DFT results

* Na4H2O2BrCl [Pm]: r2SCAN V/N 15.9 Å³/atom